cubic BeTe in F-43m, No. 216, carriers: electrons by PBEsol, with the gap widened to HSE06's → electronic permittivity with the gap widened to HSE06's 6.7, static permittivity with the gap widened to HSE06's 7.8
hexagonal RbPrCdS3 in P63mc, No. 186, carriers: electrons by PBEsol, with the gap widened to HSE06's (remark: 4f levels left out) → electronic permittivity with the gap widened to HSE06's 4.7, static permittivity with the gap widened to HSE06's 12.7
monoclinic Pr(SH)2Br in P21/m, No. 11 by PBEsol, with the gap widened to HSE06's (remark: 4f levels left out) → electronic permittivity with the gap widened to HSE06's 4.3, static permittivity with the gap widened to HSE06's 8.0
cubic ZrRhAs in F-43m, No. 216, carriers: holes by PBEsol, with the gap widened to HSE06's → electronic permittivity with the gap widened to HSE06's 14.2, static permittivity with the gap widened to HSE06's 20.3
GeSi3C4 in P-4m2, carriers: electrons by PBEsol, with the gap widened to HSE06's → electronic permittivity with the gap widened to HSE06's 6.6, static permittivity with the gap widened to HSE06's 9.9
CdZn3Se4 in P-43m by PBEsol, with the gap widened to HSE06's → electronic permittivity with the gap widened to HSE06's 6.3, static permittivity with the gap widened to HSE06's 9.8
Sc4C3 in I-43d, carriers: electrons by PBEsol, with the gap widened to HSE06's → electronic permittivity with the gap widened to HSE06's 16.6, static permittivity with the gap widened to HSE06's 57.4
orthorhombic ZnBe3Se4 in Pmm2, No. 25, carriers: holes by PBEsol, with the gap widened to HSE06's → electronic permittivity with the gap widened to HSE06's 5.7, static permittivity with the gap widened to HSE06's 7.9
rhombohedral YInN2 in R-3m, No. 166, carriers: electrons by PBEsol, with the gap widened to HSE06's → electronic permittivity with the gap widened to HSE06's 7.5, static permittivity with the gap widened to HSE06's 38.2
pseudobrookite Sc2TiO5, carriers: holes by PBEsol, with the gap widened to HSE06's → electronic permittivity with the gap widened to HSE06's 4.1, static permittivity with the gap widened to HSE06's 22.7
tetragonal Be2Si2C3 in I-4m2, No. 119, carriers: electrons by PBEsol, with the gap widened to HSE06's → electronic permittivity with the gap widened to HSE06's 6.7, static permittivity with the gap widened to HSE06's 12.3
B1 CaPo, carriers: holes by PBEsol, with the gap widened to HSE06's → electronic permittivity with the gap widened to HSE06's 6.9, static permittivity with the gap widened to HSE06's 13.8
tetragonal Zn2GaTaN4 in I-4, No. 82, carriers: electrons by PBEsol, with the gap widened to HSE06's → electronic permittivity with the gap widened to HSE06's 5.8, static permittivity with the gap widened to HSE06's 11.5
cubic Cs4Rb4Au7Br in P-43m, No. 215, carriers: holes by PBEsol, with the gap widened to HSE06's → electronic permittivity with the gap widened to HSE06's 4.9, static permittivity with the gap widened to HSE06's 10.1
diamond cubic Si in Fd-3m, No. 227 by PBEsol, with the gap widened to HSE06's → electronic permittivity with the gap widened to HSE06's 11.6, static permittivity with the gap widened to HSE06's 11.6
rhombohedral Cd2P2Se6 in R-3, No. 148 by PBEsol, with the gap widened to HSE06's → electronic permittivity with the gap widened to HSE06's 7.6, static permittivity with the gap widened to HSE06's 14.1